First-principles data

Crystal	Space group	Method	Result	lab value
Sr2Pb	Fm-3m	r2SCAN+rVV10	calculated density 4.93 g/cm³; atomization energy per atom 3.01 eV atom⁻¹	-
orthorhombic CrB	-	DFT-PBE	calculated density 6.25 g/cm³; atomization energy per atom 5.71 eV atom⁻¹; density of states at the Fermi level 0.69 per eV per atom	density 6.11 g/cm³ (orthorhombic (ξ), X-ray density)
Ba2LuWO6	R-3m	r2SCAN+U	calculated density 8.33 g/cm³	-
YNi4Be	P6/mmm	DFT-PBEsol	calculated density 7.39 g/cm³; density of states at the Fermi level 0.68 per eV per atom	-
Mg3OsH6	Cc	DFT (r2SCAN)	calculated density 4.30 g/cm³; E_hull (compound itself excluded from the hull) 29 meV per atom; atomization energy per atom 3.06 eV atom⁻¹	-
LaIr2GaSn	P4/nmm	DFT (r2SCAN)	calculated density 11.62 g/cm³; E_hull (compound itself excluded from the hull) 9 meV per atom; atomization energy per atom 5.61 eV atom⁻¹; density of states at the Fermi level 0.46 per eV per atom	-
LaVO2N	P2_12_12_1	DFT (r2SCAN)	calculated density 6.58 g/cm³; atomization energy per atom 6.49 eV atom⁻¹	-
Cs2Pb2(CO3)2(O2)	C2/m	DFT (r2SCAN)	calculated density 5.25 g/cm³; atomization energy per atom 4.66 eV atom⁻¹	-
Sc2OsPt3Zn2	R3m	DFT (r2SCAN)	calculated density 13.37 g/cm³; atomization energy per atom 5.27 eV atom⁻¹; density of states at the Fermi level 0.28 per eV per atom	-
LuNbN2	P6_3/mmc	DFT (r2SCAN)	calculated density 10.55 g/cm³; E_hull (compound itself excluded from the hull) -43 meV per atom; atomization energy per atom 6.83 eV atom⁻¹	-
Ta3Ru2Rh	Pmma	DFT (r2SCAN)	calculated density 14.88 g/cm³; E_hull (compound itself excluded from the hull) 75 meV per atom; atomization energy per atom 7.37 eV atom⁻¹; density of states at the Fermi level 0.84 per eV per atom	-
Mn2CrI7	R-3m	r2SCAN+rVV10	calculated density 4.82 g/cm³; atomization energy per atom 2.65 eV atom⁻¹; density of states at the Fermi level 0.138 per eV per atom	-